{"compound": "PdTa6V2", "space_group": "Immm, No. 71", "method": "HSE06", "density of states N(E) averaged over approximately EF ± 0.2 eV [states/eV per atom]": 0.636}
{"compound": "FeS6Sc3", "space_group": "R-3, No. 148", "method": "r²SCAN", "crystal density [g cm⁻³]": 3.070, "average nearest-neighbor distance ⟨dNN⟩ [Å]": 2.469, "a [Å]": 10.61, "c [Å]": 12.76, "S-site bond length averaged over the 4 nearest neighbours [Å]": 2.557}
{"compound": "GaLiS4Zn2", "space_group": "I-42m, No. 121", "system": "(100) in-plane biaxial strain of -2.4%", "method": "HSE06", "calculated minimum direct energy gap [eV]": 3.763, "strain energy Es [meV/atom]": 6.312, "average in-plane normal stress (+ tensile, − compressive) [GPa]": -2.112}
{"compound": "C28H24N2O4S4", "space_group": "P-1, No. 2", "method": "PBEsol+D3(BJ)", "electron effective mass m* [m_e]": 2.34}
{"compound": "CoNiSi2Zr2", "space_group": "C2/m, No. 12", "method": "PBEsol", "ΔHf [eV per atom]": -0.90}
{"compound": "alpha-wolfram", "system": "-1.5% uniaxial deformation along [110]", "method": "HSE06", "calculated energy band gap [eV]": 0.00, "experiment": "unstrained W (Im-3m): band gap 0 eV (a metal, no gap)"}
{"compound": "Al8Cu", "space_group": "I4/mmm, No. 139", "method": "HSE06", "density of states N(E) averaged over approximately EF ± 0.2 eV [states/eV per atom]": 0.283, "G_Hill [GPa]": 45.87, "Hill-averaged Young's modulus [GPa]": 117.3, "elastic constant C11 [GPa]": 156.3, "elastic constant C12 [GPa]": 58.25, "elastic constant C13 [GPa]": 53.83}
{"compound": "Au2GdMg", "space_group": "Fm-3m, No. 225", "method": "r²SCAN", "magnetic moment per atom [μB/atom]": 1.84}
{"compound": "caesium uranyl chloride", "space_group": "C2/m, No. 12", "method": "LDA+U", "remark": "doubtful", "hole eff. mass (directional harmonic avg.) [m_e]": 3.980}
{"compound": "AgAu2Sb", "space_group": "P4/mmm, No. 123", "method": "HSE06", "remark": "doubtful: it includes the strain energy of another functional's geometry", "ΔHf [eV per atom]": 0.03}
{"compound": "Hg3Se4Sn3Te2", "space_group": "C2/m, No. 12", "method": "HSE06", "remark": "doubtful: it includes the strain energy of another functional's geometry", "ΔHf [eV per atom]": -0.20}
{"compound": "InPuRh", "space_group": "P-62m, No. 189", "method": "r²SCAN", "remark": "not the ground state", "mean atomic volume [Å3/atom]": 21.6}
{"compound": "Sc4SnAsTe2", "space_group": "P2/m", "method": "PBEsol", "density of states N(E) averaged over approximately EF ± 0.2 eV [states/eV per atom]": 0.381}
{"compound": "N2NiOSr3", "space_group": "P4/mmm, No. 123", "system": "(001) in-plane biaxial strain of +1.5%", "method": "PBEsol", "mean atomic volume [Å3/atom]": 17.9}
{"compound": "Ni7W", "space_group": "Fm-3m, No. 225", "method": "r²SCAN", "crystal density [g cm⁻³]": 11.09, "average nearest-neighbor distance ⟨dNN⟩ [Å]": 2.506, "a [Å]": 7.088, "Ni-site bond length averaged over the 12 nearest neighbours [Å]": 2.506}
{"compound": "Al5As2P2Sb", "space_group": "C2, No. 5", "system": "with the lattice vectors of Ga5P2As2Sb", "method": "HSE06", "calculated minimum direct energy gap [eV]": 2.206}
{"compound": "As3Ga3InSb", "space_group": "P1, No. 1", "system": "with the lattice vectors of InAl3SbAs3", "method": "PET-OMat-S (machine-learned potential)", "compression modulus [GPa]": 54}
{"compound": "CNNbTa", "space_group": "R-3m, No. 166", "method": "SevenNet-0 (machine-learned potential)", "mean atomic volume [Å3/atom]": 11.2}
{"compound": "O8Pb3Sb2", "space_group": "C2/m, No. 12", "method": "r2SCAN+rVV10", "hole eff. mass (directional harmonic avg.) [m_e]": 1.382}
{"compound": "Ru4Rh2NiAl7", "space_group": "C2/m", "system": "at 9 GPa", "method": "HSE06", "mean atomic volume [Å3/atom]": 12.4}
{"compound": "ScSbIn2O6", "space_group": "R3", "method": "HSE06", "calculated minimum direct energy gap [eV]": 2.676}
{"compound": "CdMnSSe", "space_group": "Pmm2, No. 25", "system": "ferromagnetic configuration", "method": "SCAN+rVV10", "largest local magnetic moment (spin contribution) [μ_B]": 4.430}
{"compound": "S6Se2Sn3Ti", "space_group": "C2, No. 5", "method": "r²SCAN", "remark": "doubtful: it includes the strain energy of another functional's geometry", "ΔHf [eV per atom]": -0.68}
{"compound": "Ba6MgAg", "space_group": "I4/mmm", "method": "PET-OMat-S (machine-learned potential)", "G_Hill [GPa]": 7.30, "Hill-averaged Young's modulus [GPa]": 17.76, "elastic constant C11 [GPa]": 19.07, "elastic constant C12 [GPa]": 8.10, "elastic constant C13 [GPa]": 5.99, "elastic constant C33 [GPa]": 16.29}
{"compound": "Mg2ScAu2Ga2", "space_group": "R-3m", "method": "HSE06", "calculated energy band gap [eV]": 0.00}
{"compound": "C6Ge3Si", "space_group": "R3m, No. 160", "method": "rev-vdW-DF2", "mean atomic volume [Å3/atom]": 10.9}
{"compound": "zinc-blende SiSn", "method": "TASK", "calculated energy band gap [eV]": 1.15}
{"compound": "AuNi4RuSi6", "space_group": "Pmm2, No. 25", "method": "OFR2", "ΔHf [eV per atom]": -0.30}
{"compound": "orthorhombic TiNiSi", "space_group": "Pnma", "system": "+2% uniaxial strain along [100], other dimensions held", "method": "CHGNet 0.3.0 (machine-learned potential)", "strain energy Es [meV/atom]": 2.636, "uniaxial stress (+ tensile, − compressive) [GPa]": 3.162}
{"compound": "InN8Sc6Y", "space_group": "C2/m, No. 12", "system": "(001) in-plane biaxial strain of +3%", "method": "SevenNet-0 (machine-learned potential)", "mean atomic volume [Å3/atom]": 12.6}
{"compound": "Ce2FeRuSi2", "space_group": "P-4m2, No. 115", "method": "PBEsol", "magnetic moment per atom [μB/atom]": 0.07}
{"compound": "Ca2GeSiZn6", "space_group": "Amm2, No. 38", "method": "r2SCAN-L", "remark": "doubtful: it includes the strain energy of another functional's geometry", "ΔHf [eV per atom]": -0.34}